crystal; case; theory; remark; result
Si substituting for Mo at the asymmetric 60° grain boundary (-9 3 4)/(-5 -1 20) in C11b MoSi2; lowest arrangement found, 3.32 antisite atoms per nm²; DFT-r2SCAN; "not checked against measurements; a lower structure may exist"; segregation energy from a substitutional site in bulk MoSi2 (negative if bound) (mean per antisite atom) -3.81 eV
Sb substituting for Si at the coincidence interface of tetragonal MoSi2(110) with β-Si3N4(0001); one solute atom per 0.53 nm², matched at 3:1 surface cells, rotated by 29.9°, Si3N4 strained by 3.1% and 2.8%; RPBE; "not checked against measurements; an idealized interface, with no sites tried inside the Si3N4"; segregation energy from a substitutional site in bulk MoSi2 (negative if bound) (most stable site) -1.46 eV
Mo substituting for Si at the coincidence interface of tetragonal MoSi2(110) with bcc Ta(110); one antisite atom per 1.06 nm², matched at 3:7 surface cells, rotated by 24.7°, Ta strained by 1.4% and -3.1%; DFT-r2SCAN; "not checked against measurements; an idealized interface, with no sites tried inside the Ta"; segregation energy from a substitutional site in bulk MoSi2 (negative if bound) (most stable site) -2.05 eV
S substituting for Mo at the coincidence interface of tetragonal MoSi2(110) with Ti(0001); one solute atom per 0.71 nm², matched at 4:9 surface cells, rotated by 0.1°, Ti strained by 2.8% and 2.5%; DFT-r2SCAN; "not checked against measurements; an idealized interface, with no sites tried inside the Ti"; segregation energy from a substitutional site in bulk MoSi2 (negative if bound) (most stable site) -4.69 eV
C substituting for Si at the coincidence interface of tetragonal MoSi2(110) with Ti-terminated TiN(111); one solute atom per 0.71 nm², matched at 4:9 surface cells, rotated by 0.1°, TiN strained by 0.9% and 0.6%; DFT-r2SCAN; "not checked against measurements; an idealized interface, with no sites tried inside the TiN; the solute relaxes over 1 Å off that site"; segregation energy from a substitutional site in bulk MoSi2 (negative if bound) (most stable site) -2.05 eV
Sb substituting for Si at the coincidence interface of tetragonal MoSi2(110) with Si-terminated 3C-SiC(111); one solute atom per 0.71 nm², matched at 4:9 surface cells, rotated by 0.1°, SiC strained by -2% and -2.3%; RPBE; "not checked against measurements; an idealized interface, with no sites tried inside the SiC"; segregation energy from a substitutional site in bulk MoSi2 (negative if bound) (most stable site) -1.02 eV
S substituting for Si at the metastable form of the coincidence interface of tetragonal MoSi2(110) with O-terminated α-quartz SiO2(0001); substituting for Si 0.5 Å from the interface plane, one solute atom per 1.59 nm², matched at 9:7 surface cells, rotated by 19°, SiO2 strained by 4.4% and 4%; DFT-r2SCAN; "not checked against measurements; an idealized interface, with no sites tried inside the SiO2; the partner has distorted; the clean interface may be only metastable; the host has moments that may be an artifact; the solute relaxes over 1 Å off that site"; segregation energy from a substitutional site in bulk MoSi2 (negative if bound) -2.48 eV